Calculated properties

amorphous SiO$_2$ with 4.1 OH/nm², reaction O-H* + Ru(EtCp)(dmpd) → O-Ru(EtCp)* + Hdmpd (Ru(EtCp)(dmpd) = (2,4-dimethylpentadienyl)(ethylcyclopentadienyl)ruthenium) at a full inhibitor layer of trimethoxy(propyl)silane (bound by Si(nPr)(OMe)3 + H* → SiC5H13O2* + CH4O; 2.8 per nm²), cell footprint 1.45 nm², gas pressure set to 10 Pa by transition-state theory on r2SCAN+rVV10 (remark: not checked against measurements; from a constrained structure, not a true saddle; one patch of a glass that a learned potential made; the final products' energy is unknown; the slab has a lower form; with estimated vibrations) → log10 of the net rate per site in s⁻¹ at 150 °C, ignoring competing reactions -42.5, log10 of the net rate per site in s⁻¹ at 250 °C, ignoring competing reactions -34.7, log10 of the net rate per site in s⁻¹ at 350 °C, ignoring competing reactions -29.4
amorphous TiO$_2$ with 4.1 OH/nm², reaction Mo(MeCp)(CO)2(NO) → Mo(MeCp)(CO)(NO)* + CO (Mo(MeCp)(CO)2(NO) = dicarbonyl(methylcyclopentadienyl)(nitrosyl)molybdenum), cell footprint 1.46 nm², gas pressure set to 10 Pa by transition-state theory on r2SCAN+rVV10 (remark: this method missed its lab check on sticking probabilities; one patch of a glass that a learned potential made; with estimated vibrations) → log10 of the net rate per site in s⁻¹ at 150 °C, ignoring competing reactions -7.2, log10 of the net rate per site in s⁻¹ at 250 °C, ignoring competing reactions -6.2, log10 of the net rate per site in s⁻¹ at 350 °C, ignoring competing reactions -5.6, log10 of the net rate per site in s⁻¹ at 450 °C, ignoring competing reactions -5.1
clean TiN(100), reaction [C5H7O2]* + Ru(EtCp)(dmpd) → dmpd* + [C5H7O2]Ru(EtCp)* (Ru(EtCp)(dmpd) = (2,4-dimethylpentadienyl)(ethylcyclopentadienyl)ruthenium) at a full inhibitor layer of acetylacetone (enol) (bound by Hacac → C5H7O2* + ½ H2; 3.4 per nm²), less one molecule per cell,, cell footprint 1.78 nm², gas pressure set to 10 Pa by transition-state theory on optB88-vdW//r2SCAN+rVV10 (remark: not checked against measurements; a structure isn't fully relaxed; from a constrained structure, not a true saddle; its electronic state is in doubt; the final products' energy is unknown; with estimated vibrations) → log10 of the net rate per site in s⁻¹ at 150 °C, ignoring competing reactions -55.6, log10 of the net rate per site in s⁻¹ at 250 °C, ignoring competing reactions -45.2, log10 of the net rate per site in s⁻¹ at 350 °C, ignoring competing reactions -38.2
bare Ru(0001) slab, reaction Ru(chd)(CO)3 → C9H7O3Ru* + H* (by C-H scission; Ru(chd)(CO)3 = tricarbonyl(1,3-cyclohexadiene)ruthenium) at a full inhibitor layer of 3-hexyne (bound by hexyne → C6H9* + ½ H2; 3.2 per nm²), less one molecule per cell,, cell footprint 1.57 nm², gas pressure set to 10 Pa by transition-state theory on rev-vdW-DF2//r2SCAN+rVV10 (remark: not checked against measurements; a product has no bond to the surface, and might desorb; assumes that the H is carried off; with estimated vibrations) → log10 of the net rate per site in s⁻¹ at 150 °C, ignoring competing reactions -13.9, log10 of the net rate per site in s⁻¹ at 250 °C, ignoring competing reactions -12.0, log10 of the net rate per site in s⁻¹ at 350 °C, ignoring competing reactions -10.7
bare Co(0001), reaction Ru(EtCp)2 → C14H17Ru* + H* (by C-H scission; Ru(EtCp)2 = bis(ethylcyclopentadienyl)ruthenium) at a full inhibitor layer of ethanol (bound by EtOH → C2H5O* + ½ H2; 5.4 per nm²), 1.47 nm² cell, gas at 10 Pa by transition-state theory on optB88-vdW//r2SCAN+rVV10 (remark: not checked against measurements; a product has no bond to the surface, and might desorb; an unconfirmed saddle; assumes that the H is carried off; the inhibitors move aside, over an unknown barrier; with estimated vibrations) → log10 of the net rate per site in s⁻¹ at 150 °C, ignoring competing reactions -23.8, log10 of the net rate per site in s⁻¹ at 250 °C, ignoring competing reactions -19.5, log10 of the net rate per site in s⁻¹ at 350 °C, ignoring competing reactions -16.5
amorphous MoO$_3$ with 4.1 OH/nm² (model of the native oxide on Mo), reaction [C4H9S]* + Hf(NMe2)4 → NMe2* + [C4H9S]Hf(NMe2)3 (Hf(NMe2)4 = tetrakis(dimethylamido)hafnium) at a full inhibitor layer of butanethiol (bound by BuSH + OH* → C4H9S* + H2O; 4.1 per nm²), less one molecule per cell,, cell footprint 1.46 nm², gas pressure set to 10 Pa by transition-state theory on HSE06-D3(BJ)//r2SCAN+rVV10 (remark: not checked against measurements; in the adsorbed product the ligand only bridges to the surface; no saddle was found; one patch of a glass that a learned potential made; the products lie above the transition state; with estimated vibrations) → log10 of the net rate per site in s⁻¹ at 150 °C, ignoring competing reactions -8.9, log10 of the net rate per site in s⁻¹ at 250 °C, ignoring competing reactions -6.6, log10 of the net rate per site in s⁻¹ at 350 °C, ignoring competing reactions -5.0
β-Si3N4(0001) with 6.0 OH and 6.0 NH per nm², reaction N-H* + Hf(OiPr)4 → N-Hf(OiPr)3* + iPrOH (Hf(OiPr)4 = tetraisopropoxohafnium), 1.50 nm² cell, gas at 10 Pa by transition-state theory on ωB97M-V//r2SCAN+rVV10 (remark: r2SCAN+rVV10 missed its lab check on sticking probabilities; a lower path may exist; the slab has a lower form; with estimated vibrations) → log10 of the net rate per site in s⁻¹ at 150 °C, ignoring competing reactions -1.5, log10 of the net rate per site in s⁻¹ at 250 °C, ignoring competing reactions 0.3, log10 of the net rate per site in s⁻¹ at 350 °C, ignoring competing reactions -0.5, log10 of the net rate per site in s⁻¹ at 450 °C, ignoring competing reactions -1.1
amorphous HfO2 with 6.7 OH per nm², reaction O-[C8H11O2Si]* + Hf(NMe2)4 → O-Hf(NMe2)3* + [C8H11O2Si]NMe2* (Hf(NMe2)4 = tetrakis(dimethylamido)hafnium) at a full inhibitor layer of trimethoxy(phenyl)silane (bound by SiPh(OMe)3 + H* → SiC8H11O2* + CH4O; 2.5 per nm²), 1.19 nm² cell, gas at 10 Pa by transition-state theory on HSE06-D3(BJ)//r2SCAN+rVV10 (remark: not checked against measurements; from a constrained structure, not a true saddle; one patch of a glass that a learned potential made; the final products' energy is unknown; with estimated vibrations) → log10 of the net rate per site in s⁻¹ at 150 °C, ignoring competing reactions -54.9, log10 of the net rate per site in s⁻¹ at 250 °C, ignoring competing reactions -45.9, log10 of the net rate per site in s⁻¹ at 350 °C, ignoring competing reactions -39.7
bare W(110) slab, reaction Hf(NMe2)4 → C8H23HfN4* + H* (by C-H scission; Hf(NMe2)4 = tetrakis(dimethylamido)hafnium) at a full inhibitor layer of hexanethiol (bound by HexSH → C6H13S* + ½ H2; 6.1 per nm²), less one molecule per cell,, cell footprint 1.48 nm², gas pressure set to 10 Pa by transition-state theory on optB88-vdW//r2SCAN+rVV10 (remark: not checked against measurements; from a constrained structure, not a true saddle; the final products' energy is unknown; the inhibitors move aside, over an unknown barrier; the reference layer relaxed to a lower form; with estimated vibrations) → log10 of the net rate per site in s⁻¹ at 150 °C, ignoring competing reactions -68.7, log10 of the net rate per site in s⁻¹ at 250 °C, ignoring competing reactions -56.9, log10 of the net rate per site in s⁻¹ at 350 °C, ignoring competing reactions -48.8
hydrogen-passivated Si$_{0.5}$Ge$_{0.5}$(100)-(2×1) surface with a single H on every dimer atom, reaction Ge-H* + HfCl4 → Ge-Cl* + HfHCl3, cell footprint 1.22 nm², gas pressure set to 10 Pa by transition-state theory on rev-vdW-DF2//r2SCAN+rVV10 (remark: this method missed its lab check on sticking probabilities; one random arrangement of the alloy; with estimated vibrations) → log10 of the net rate per site in s⁻¹ at 150 °C, ignoring competing reactions -9.5, log10 of the net rate per site in s⁻¹ at 250 °C, ignoring competing reactions -7.2, log10 of the net rate per site in s⁻¹ at 350 °C, ignoring competing reactions -5.9, log10 of the net rate per site in s⁻¹ at 450 °C, ignoring competing reactions -5.1
bare (001) face of TiSi$_2$ in the C54 structure (Strukturbericht notation), reaction Hf(NMe2)4 → C8H23HfN4* + H* (by C-H scission; Hf(NMe2)4 = tetrakis(dimethylamido)hafnium) at a full inhibitor layer of pyridine (bound by pyridine → C5H4N* + H*; 3.8 per nm²), cell footprint 1.57 nm², gas pressure set to 10 Pa by transition-state theory on r2SCAN+rVV10 (remark: not checked against measurements; assumes that the H is carried off; the slab has a lower form; with estimated vibrations) → log10 of the net rate per site in s⁻¹ at 150 °C, ignoring competing reactions -28.9, log10 of the net rate per site in s⁻¹ at 250 °C, ignoring competing reactions -24.8, log10 of the net rate per site in s⁻¹ at 350 °C, ignoring competing reactions -21.9
amorphous Al$_2$O$_3$ with 7.2 OH/nm², reaction O-H* + Ru(EtCp)2 → O-Ru(EtCp)* + EtCpH (Ru(EtCp)2 = bis(ethylcyclopentadienyl)ruthenium) at a full inhibitor layer of (dimethylamino)trimethylsilane (bound by SiMe3(NMe2) + H* → SiC3H9* + C2H7N; 2.7 per nm²), less one molecule per cell,, cell footprint 1.11 nm², gas pressure set to 10 Pa by transition-state theory on HSE06-D3(BJ)//r2SCAN+rVV10 (remark: not checked against measurements; an unconfirmed saddle; one patch of a glass that a learned potential made; the slab has a lower form; with estimated vibrations) → log10 of the net rate per site in s⁻¹ at 150 °C, ignoring competing reactions -27.4, log10 of the net rate per site in s⁻¹ at 250 °C, ignoring competing reactions -22.7, log10 of the net rate per site in s⁻¹ at 350 °C, ignoring competing reactions -19.4
a-WO$_3$ surface (4.1 OH nm⁻²) representing the native oxide of tungsten, reaction O-[C3H9Si]* + Hf(NMe2)4 → O-Hf(NMe2)3* + [C3H9Si]NMe2 (Hf(NMe2)4 = tetrakis(dimethylamido)hafnium) at a full inhibitor layer of (dimethylamino)trimethylsilane (bound by SiMe3(NMe2) + H* → SiC3H9* + C2H7N; 2.7 per nm²), less one molecule per cell,, cell footprint 1.46 nm², gas pressure set to 10 Pa by transition-state theory on rev-vdW-DF2//r2SCAN+rVV10 (remark: not checked against measurements; from a constrained structure, not a true saddle; one patch of a glass that a learned potential made; the constraint may raise the top; with estimated vibrations) → log10 of the net rate per site in s⁻¹ at 150 °C, ignoring competing reactions -30.6, log10 of the net rate per site in s⁻¹ at 250 °C, ignoring competing reactions -25.8, log10 of the net rate per site in s⁻¹ at 350 °C, ignoring competing reactions -22.6
bare Cu(111) slab, reaction Hf(NMe2)4 → C8H23HfN4* + H* (by C-H scission; Hf(NMe2)4 = tetrakis(dimethylamido)hafnium) at a full inhibitor layer of trichloro(propyl)silane (bound by Si(nPr)Cl3 → SiC3H7Cl2* + Cl*; 2.0 per nm²), cell footprint 1.48 nm², gas pressure set to 10 Pa by transition-state theory on rev-vdW-DF2//r2SCAN+rVV10 (remark: not checked against measurements; an unconfirmed saddle; assumes that the H is carried off; the inhibitors move aside, over an unknown barrier; with estimated vibrations) → log10 of the net rate per site in s⁻¹ at 150 °C, ignoring competing reactions -3.3, log10 of the net rate per site in s⁻¹ at 250 °C, ignoring competing reactions -3.7, log10 of the net rate per site in s⁻¹ at 350 °C, ignoring competing reactions -3.9
amorphous Ta$_2$O$_5$ with 4.7 OH/nm², reaction O-H* + Hf(NMe2)4 → O-Hf(NMe2)3* + HNMe2 (Hf(NMe2)4 = tetrakis(dimethylamido)hafnium) at a full inhibitor layer of butanethiol (bound by BuSH + OH* → C4H9S* + H2O; 3.1 per nm²), less one molecule per cell,, cell footprint 1.27 nm², gas pressure set to 10 Pa by transition-state theory on rev-vdW-DF2//r2SCAN+rVV10 (remark: not checked against measurements; an upper limit; one patch of a glass that a learned potential made; other bonds change too; the slab has a lower form; with estimated vibrations) → log10 of the net rate per site in s⁻¹ at 150 °C, ignoring competing reactions 4.1, log10 of the net rate per site in s⁻¹ at 250 °C, ignoring competing reactions 4.1, log10 of the net rate per site in s⁻¹ at 350 °C, ignoring competing reactions 4.0
bare Mo(110) slab, reaction BuSH → C4H9S* + H* (by C-H scission; BuSH = butanethiol), cell footprint 1.12 nm², gas pressure set to 10 Pa by transition-state theory on optB88-vdW//r2SCAN+rVV10 (remark: r2SCAN+rVV10 missed its lab check on sticking probabilities; assumes that the H is carried off; with estimated vibrations) → log10 of the net rate per site in s⁻¹ at 150 °C, ignoring competing reactions 4.2, log10 of the net rate per site in s⁻¹ at 250 °C, ignoring competing reactions 4.4, log10 of the net rate per site in s⁻¹ at 350 °C, ignoring competing reactions 4.3, log10 of the net rate per site in s⁻¹ at 450 °C, ignoring competing reactions 4.3
OH- and H-passivated Si(100)-(2×1) with one of each on every dimer and the OH groups lined up on a single side of the row, reaction O-H* + HfCl4 → O-HfCl3* + HCl, cell footprint 1.18 nm², gas pressure set to 10 Pa by transition-state theory on HSE06-D3(BJ)//r2SCAN+rVV10 (remark: r2SCAN+rVV10 missed its lab check on sticking probabilities) → log10 of the net rate per site in s⁻¹ at 150 °C, ignoring competing reactions 4.1, log10 of the net rate per site in s⁻¹ at 250 °C, ignoring competing reactions 4.1, log10 of the net rate per site in s⁻¹ at 350 °C, ignoring competing reactions 3.8, log10 of the net rate per site in s⁻¹ at 450 °C, ignoring competing reactions 3.3
4H-SiC(0001), with one OH on each top Si atom, reaction O-H* + MoOCl4 → O-MoOCl3* + HCl, 0.98 nm² cell, gas at 10 Pa by transition-state theory on r2SCAN+rVV10 (remark: this method missed its lab check on sticking probabilities; a higher saddle may lie on the way; an electron probably moves on adsorption; on the hexagonally stacked one of this polytype's two terraces) → log10 of the net rate per site in s⁻¹ at 150 °C, ignoring competing reactions -8.0, log10 of the net rate per site in s⁻¹ at 250 °C, ignoring competing reactions -6.8, log10 of the net rate per site in s⁻¹ at 350 °C, ignoring competing reactions -5.9, log10 of the net rate per site in s⁻¹ at 450 °C, ignoring competing reactions -5.3
hydroxylated m-ZrO$_2$($\bar{1}$11) with 4.5 bridging OH/nm², reaction C3H9OSi* + H* → C3H10OSi at a full inhibitor layer of (dimethylamino)trimethylsilane (bound by SiMe3(NMe2) + H* → SiC3H9* + C2H7N; 3.0 per nm²), in-plane cell area 1.33 nm² by transition-state theory on optB88-vdW//r2SCAN+rVV10 (remark: r2SCAN+rVV10 missed its lab check on layers' densities and losses; the loss may only thin the layer) → log10 of the net rate per site in s⁻¹ at 150 °C, ignoring competing reactions -4.1, log10 of the net rate per site in s⁻¹ at 250 °C, ignoring competing reactions 0.2, log10 of the net rate per site in s⁻¹ at 350 °C, ignoring competing reactions 3.2, log10 of the net rate per site in s⁻¹ at 450 °C, ignoring competing reactions 5.2
native copper oxide modeled as Cu$_2$O(100) with 5.6 bridging OH nm⁻², reaction O-H* + Ta(NMe2)5 → O-Ta(NMe2)4* + HNMe2 (Ta(NMe2)5 = pentakis(dimethylamido)tantalum), cell footprint 1.43 nm², gas pressure set to 10 Pa by transition-state theory on r2SCAN+rVV10 (remark: this method missed its lab check on sticking probabilities) → log10 of the net rate per site in s⁻¹ at 150 °C, ignoring competing reactions 4.1, log10 of the net rate per site in s⁻¹ at 250 °C, ignoring competing reactions 4.0, log10 of the net rate per site in s⁻¹ at 350 °C, ignoring competing reactions 3.7, log10 of the net rate per site in s⁻¹ at 450 °C, ignoring competing reactions 2.9